Calculations on Hf2Rh2In (P4/mbm) with SevenNet-l3i5 (machine-learned potential) yield a formation energy per atom of -0.79 eV per atom.
With DFT (r2SCAN), we obtain for Nb incorporated on the Al sublattice in L21 TiCo2Al (sublattice concentration 1/8) a N(E) within ~0.4 eV of E_F of 0.340 states/eV per atom, a spin polarization P close to the Fermi level of 87.55 %, a total magnetic moment per cell of 10 μB and a maximum local spin moment of 0.986 μB.
Calculations on a Se4 Sn3(0 0 1) slab (#12) (18.6 Å thick film) with DFT (r2SCAN) yield a surface energy per unit area of 0.41 J m-2.
With hybrid DFT (HSE06), we obtain for Al substituting for Rh in NbRh3 (Pm-3m) (4.17% Al) a N(E) within ~0.4 eV of E_F of 0.395 states/eV per atom.
With r²SCAN+SOC, we obtain for a Ru2 V5(1 0 0) slab (#12) (4.6 Å thick film) a workfunction of 4.08 eV.
With hybrid DFT (HSE06), we obtain for Nb1 O4 Ti1 (#109) (remark: doubtful: it includes the strain energy of another functional's geometry) a formation energy per atom of -2.85 eV per atom.
Calculations on a Co2 La6 Pd1(11-20) slab (#162) (13.9 Å thick film) with SG4 (remark: doubtful: it includes the strain energy of another functional's geometry) yield a surface energy per unit area of 0.92 J m-2.
Calculations on a neutral vacant Au site in Au1 Ga1 Te2 (#122) (relative to the pure elements, supercell of 32 atoms) with DFT-PBEsol yield a formation energy E_f of 0.04 eV.